{"formula": "SrCu2Sb2 (strontium copper antimonide)", "sg": "P4/nmm, tetragonal", "case": "V_Sb^0 defect (5-fold site), 30-atom simulation cell", "xc": "GGA-PBE", "mean radial displacement of the defect's first coordination shell (positive outward) [Å]": -0.340, "largest displacement magnitude among host-lattice atoms [Å]": 0.465}
{"formula": "ZrAgCu4", "sg": "F-43m", "case": "neutral Zr-on-Cu antisite, 24-atom cell", "xc": "GGA-PBEsol", "mean radial displacement of the defect's first coordination shell (positive outward) [Å]": 0.072, "largest displacement magnitude among host-lattice atoms [Å]": 0.121}
{"formula": "Pt2AgZn", "sg": "Pmmm", "case": "neutral Pt vacancy, under +1% of biaxial strain in the (100) plane ({100} on the underlying tetragonal axes), 32-atom cell", "xc": "GGA-PBEsol", "mean radial displacement of the defect's first coordination shell (positive outward) [Å]": -0.036, "largest displacement magnitude among host-lattice atoms [Å]": 0.149}
{"formula": "Sr3Sc2Cu2O5S2", "sg": "I4/mmm", "case": "neutral Sr vacancy (12-fold site), 28-atom cell", "xc": "GGA-PBEsol", "mean radial displacement of the defect's first coordination shell (positive outward) [Å]": 0.101, "largest displacement magnitude among host-lattice atoms [Å]": 0.217}
{"formula": "InGa4AlN6 (indium gallium aluminum nitride)", "sg": "Cm, monoclinic", "case": "V_Ga^0 defect (site 3 of 4), 36-atom simulation cell", "xc": "LDA", "mean radial displacement of the defect's first coordination shell (positive outward) [Å]": 0.255, "largest displacement magnitude among host-lattice atoms [Å]": 0.309}
{"formula": "TiVO3 (titanium vanadium oxide)", "sg": "R3c, rhombohedral", "case": "neutral vanadium-on-Ti antisite, 40-atom simulation cell", "xc": "LDA", "remark": "doubtful", "mean radial displacement of the defect's first coordination shell (positive outward) [Å]": -0.012, "largest displacement magnitude among host-lattice atoms [Å]": 0.077}
{"formula": "Mg2ZnO3 (magnesium zinc oxide)", "sg": "I4/mmm, tetragonal", "case": "Mg_Zn^0 defect, (001)-oriented, in-plane biaxial strain of +0.75%, supercell size 30 atoms", "xc": "GGA-PBEsol", "mean radial displacement of the defect's first coordination shell (positive outward) [Å]": -0.025, "largest displacement magnitude among host-lattice atoms [Å]": 0.025}
{"formula": "ordered Ba0.5Sr0.5NbO3", "sg": "P4/mmm, tetragonal", "case": "V_Nb^0 defect, 30-atom simulation cell", "xc": "GGA-PBEsol", "mean radial displacement of the defect's first coordination shell (positive outward) [Å]": 0.162, "largest displacement magnitude among host-lattice atoms [Å]": 0.333}
{"formula": "WMoS2Se2", "sg": "P-6m2", "case": "neutral S vacancy, 24-atom cell", "xc": "PBE+D3(BJ)", "mean radial displacement of the defect's first coordination shell (positive outward) [Å]": -0.040, "largest displacement magnitude among host-lattice atoms [Å]": 0.045}
{"formula": "YSc2InN4 (yttrium scandium indium nitride)", "sg": "I-4m2, tetragonal", "case": "Y_Sc^0 defect (site 1 of 2), 32-atom simulation cell", "xc": "GGA-PBEsol", "mean radial displacement of the defect's first coordination shell (positive outward) [Å]": 0.067, "largest displacement magnitude among host-lattice atoms [Å]": 0.085}
{"formula": "MgGa2GeN4", "sg": "I-4, tetragonal", "case": "V_Ge^0 defect, 40-atom simulation cell", "xc": "GGA-PBEsol", "mean radial displacement of the defect's first coordination shell (positive outward) [Å]": 0.357, "largest displacement magnitude among host-lattice atoms [Å]": 0.358}
{"formula": "ordered In0.75Ga0.25N", "sg": "Pm, monoclinic", "case": "In_Ga^0 defect, 32-atom simulation cell", "xc": "GGA-PBE", "mean radial displacement of the defect's first coordination shell (positive outward) [Å]": 0.160, "largest displacement magnitude among host-lattice atoms [Å]": 0.169}
{"formula": "ordered Ta0.5Nb0.5C", "sg": "P-6m2, hexagonal", "case": "V_C^0 defect (next to 6 Nb), 32-atom simulation cell", "xc": "GGA-PBE", "mean radial displacement of the defect's first coordination shell (positive outward) [Å]": 0.076, "largest displacement magnitude among host-lattice atoms [Å]": 0.081}
{"formula": "NbMoS4 (niobium molybdenum sulfide)", "sg": "P-6m2, hexagonal", "case": "Nb_Mo^0 defect, 24-atom simulation cell", "xc": "PBE+D3(BJ)", "mean radial displacement of the defect's first coordination shell (positive outward) [Å]": 0.029, "largest displacement magnitude among host-lattice atoms [Å]": 0.030}
{"formula": "Mn-Co-Ni compound MnCoNi6", "sg": "P4/mmm, tetragonal", "case": "Ni_Co^0 defect, 32-atom simulation cell", "xc": "GGA-PBE", "mean radial displacement of the defect's first coordination shell (positive outward) [Å]": 0.008, "largest displacement magnitude among host-lattice atoms [Å]": 0.009}
{"formula": "CoAgSi4 (cobalt silver silicide)", "sg": "R-3m, rhombohedral", "case": "Co_Si^0 defect (10-fold site), 24-atom simulation cell", "xc": "GGA-PBEsol", "mean radial displacement of the defect's first coordination shell (positive outward) [Å]": -0.081, "largest displacement magnitude among host-lattice atoms [Å]": 0.275}
{"formula": "Li-Pb compound Li3Pb", "sg": "Fm-3m, cubic", "case": "V_Li^0 defect (next to 4 Li and 4 Pb), 32-atom simulation cell", "xc": "r²SCAN", "mean radial displacement of the defect's first coordination shell (positive outward) [Å]": -0.127, "largest displacement magnitude among host-lattice atoms [Å]": 0.214}
{"formula": "Ti7NbN8 (titanium niobium nitride)", "sg": "C2/m, monoclinic", "case": "V_N^0 defect (site 3 of 4), 32-atom simulation cell", "xc": "GGA-PBEsol", "mean radial displacement of the defect's first coordination shell (positive outward) [Å]": 0.059, "largest displacement magnitude among host-lattice atoms [Å]": 0.073}
{"formula": "TiTaC2 (titanium tantalum carbide)", "sg": "P4/mmm, tetragonal", "case": "V_C^0 defect (next to 2 Ta and 4 Ti), 32-atom simulation cell", "xc": "GGA-PBE", "mean radial displacement of the defect's first coordination shell (positive outward) [Å]": 0.110, "largest displacement magnitude among host-lattice atoms [Å]": 0.115}
{"formula": "ordered Zr0.5Ti0.5N", "sg": "P4/mmm, tetragonal", "case": "Zr_Ti^0 defect, (001)-oriented, in-plane biaxial strain of +1.5%, supercell size 32 atoms", "xc": "GGA-PBEsol", "mean radial displacement of the defect's first coordination shell (positive outward) [Å]": 0.050, "largest displacement magnitude among host-lattice atoms [Å]": 0.054}
{"formula": "ordered Ta0.25Nb0.75As0.25P0.75", "sg": "Pmm2, orthorhombic", "case": "V_Nb^0 defect (next to 4 As and 2 P), 32-atom simulation cell", "xc": "GGA-PBEsol", "mean radial displacement of the defect's first coordination shell (positive outward) [Å]": -0.082, "largest displacement magnitude among host-lattice atoms [Å]": 0.095}
{"formula": "Ti-Ga-Al compound Ti6GaAl5", "sg": "C2/m, monoclinic", "case": "Ga_Al^0 defect (site 1 of 3), 36-atom simulation cell", "xc": "GGA-PBEsol", "mean radial displacement of the defect's first coordination shell (positive outward) [Å]": -0.007, "largest displacement magnitude among host-lattice atoms [Å]": 0.025}
{"formula": "Ga4As3Sb", "sg": "R3m", "case": "neutral Sb vacancy, 32-atom cell", "xc": "GGA-PBE", "mean radial displacement of the defect's first coordination shell (positive outward) [Å]": -0.135, "largest displacement magnitude among host-lattice atoms [Å]": 0.602}
{"formula": "ordered W0.75Mo0.25SSe", "sg": "Pmm2, orthorhombic", "case": "W_S^0 defect (next to 1 Mo and 2 W), 24-atom simulation cell", "xc": "rev-vdW-DF2", "mean radial displacement of the defect's first coordination shell (positive outward) [Å]": -0.071, "largest displacement magnitude among host-lattice atoms [Å]": 0.088}
{"formula": "CdZn4S5", "sg": "Cm", "case": "neutral Cd-on-Zn antisite (site 1 of 4), 30-atom cell", "xc": "GGA-PBEsol", "mean radial displacement of the defect's first coordination shell (positive outward) [Å]": 0.152, "largest displacement magnitude among host-lattice atoms [Å]": 0.158}
{"formula": "ordered Ga0.4Al0.6Sb", "sg": "Imm2, orthorhombic", "case": "Al_Sb^0 defect (next to 4 Al), 30-atom simulation cell", "xc": "r²SCAN", "mean radial displacement of the defect's first coordination shell (positive outward) [Å]": -0.095, "largest displacement magnitude among host-lattice atoms [Å]": 0.116}
{"formula": "HfTi2NbN4", "sg": "P-1", "case": "neutral Ti-on-Nb antisite, 32-atom cell", "xc": "r²SCAN", "mean radial displacement of the defect's first coordination shell (positive outward) [Å]": -0.064, "largest displacement magnitude among host-lattice atoms [Å]": 0.070}
{"formula": "Zn4ZrP2As2", "sg": "P4/mmm, tetragonal", "case": "As_Zn^0 defect, 36-atom simulation cell", "xc": "GGA-PBE", "mean radial displacement of the defect's first coordination shell (positive outward) [Å]": 0.071, "largest displacement magnitude among host-lattice atoms [Å]": 0.200}
{"formula": "TiMoN2 (titanium molybdenum nitride)", "sg": "P-3m1, trigonal", "case": "V_Mo^0 defect, 36-atom simulation cell", "xc": "GGA-PBEsol", "mean radial displacement of the defect's first coordination shell (positive outward) [Å]": 0.067, "largest displacement magnitude among host-lattice atoms [Å]": 0.249}
{"formula": "Ti3VO8 (titanium vanadium oxide)", "sg": "Cmmm, orthorhombic", "case": "Vac_Ti^0 defect (site 1 of 2), 24-atom simulation cell", "xc": "GGA-PBEsol", "mean radial displacement of the defect's first coordination shell (positive outward) [Å]": 0.143, "largest displacement magnitude among host-lattice atoms [Å]": 0.298}
{"formula": "CaAgAs (calcium silver arsenide)", "sg": "P31m, trigonal", "case": "V_As^0 defect (next to 6 Ag and 3 Ca), 27-atom simulation cell", "xc": "r²SCAN", "mean radial displacement of the defect's first coordination shell (positive outward) [Å]": -0.116, "largest displacement magnitude among host-lattice atoms [Å]": 0.154}
{"formula": "chalcopyrite CuGaSe2", "sg": "I-42d, tetragonal", "case": "V_Cu^0 defect, 32-atom simulation cell", "xc": "GGA-PBEsol", "mean radial displacement of the defect's first coordination shell (positive outward) [Å]": -0.131, "largest displacement magnitude among host-lattice atoms [Å]": 0.136}